| crystal | symmetry | system | functional | remark | result |
|---|---|---|---|---|---|
| WPd3 (100) surface | Pmmn, No. 59 | thickness t = 6.8 Å | rev-vdW-DF2 | - | density of states within about 0.2 eV of the Fermi level 0.910 states/eV per atom |
| Y2CoAl (110) surface | P4/mmm, No. 123 | thickness t = 7.2 Å | r²SCAN | - | density of states within about 0.2 eV of the Fermi level 0.734 states/eV per atom; spin polarisation near the Fermi level -2.84 %; largest spin moment on one atom 1.683 μB |
| Ir2Zn2B (100) surface | P4/mbm, No. 127 | thickness t = 5.7 Å | r²SCAN | - | density of states within about 0.2 eV of the Fermi level 0.453 states/eV per atom |
| La6RhSn2 (10-10) surface | P-62m, No. 189 | thickness t = 7.3 Å | BLYP | - | density of states within about 0.2 eV of the Fermi level 1.126 states/eV per atom |
| Ni5CuAl4 | P4/mmm, No. 123 | - | HSE06 | doubtful | density of states within about 0.2 eV of the Fermi level 0.312 states/eV per atom |
| LaZnRhGe2 (100) surface | I-4m2, No. 119 | thickness t = 8.3 Å | r2SCAN+SOC | - | density of states within about 0.2 eV of the Fermi level 0.537 states/eV per atom |
| Hf5Ga (010) surface | Cmmm, No. 65 | thickness t = 6.5 Å | HSE06 | - | density of states within about 0.2 eV of the Fermi level 1.388 states/eV per atom |
| Au2Ag6Sb (010) surface | Immm, No. 71 | thickness t = 17.4 Å | PBEsol | - | density of states within about 0.2 eV of the Fermi level 0.323 states/eV per atom |